Calculated properties

| formula | space group | functional | net magnetic moment [μB/atom] |
|---|---|---|---|
| ScSnH | P-6m2, hexagonal | r²SCAN | 0.0 |